According to DFT-r2SCAN, Al7BN8 (Cm, No. 8) has a shear modulus μ of 139 GPa and a Young's modulus of elasticity of 344 GPa. At the r2SCAN+rVV10 level, Ag6Cd2Sn (P-1, No. 2) shows a shear modulus μ of 27 GPa and a Young's modulus of elasticity of 75 GPa. At the DFT-r2SCAN level, Cu2CdGeTe2Se2 (Fmm2) shows a shear modulus μ of 23 GPa and a Young's modulus of elasticity of 61 GPa. At the DFT-r2SCAN level, Zr5Sn4 (P6_3/mcm, No. 193) shows a shear modulus μ of 68 GPa and a Young's modulus of elasticity of 170 GPa. According to DFT-r2SCAN, orthorhombic BiTaO4 has a shear modulus μ of 49 GPa and a Young's modulus of elasticity of 126 GPa. According to DFT-r2SCAN, Cu15Au4Ge (P4/mmm, No. 123) has a shear modulus μ of 47 GPa and a Young's modulus of elasticity of 129 GPa. According to DFT-r2SCAN, LiMg7 (P-6m2) has a shear modulus μ of 23 GPa and a Young's modulus of elasticity of 57 GPa. According to DFT-r2SCAN, RuIn3 (P4_2/mnm, No. 136) has a shear modulus μ of 54 GPa and a Young's modulus of elasticity of 135 GPa.